First-principles data

low-density amorphous structure of InGaZnO4 at 5.53 grams per cubic centimetre, In atom (with a share of the trapped electrons; neighbours O at 2.14, 2.18 and 2.22 Å; nearest metal In at 3.05 Å; 4.12 Å from the defect) at interstitial H (charge -1; as a hydroxyl; nearest metals Ga at 2.4 Å, Ga at 2.5 Å, Zn at 2.5 Å, Zn at 2.7 Å and In at 2.9 Å) by HSE06 ΔSCF on r²SCAN geometries (remark: not checked against measurements; a learned potential made the glass; metals trap two of the electrons, and in HSE06 such forms are almost never as stable as charge +1; includes a lasting rearrangement of the glass; without the cell's charged background, about 0.2 eV higher per unit of positive charge) → ΔBE(In 3d) relative to the In mean in the defect-free film -0.24 eV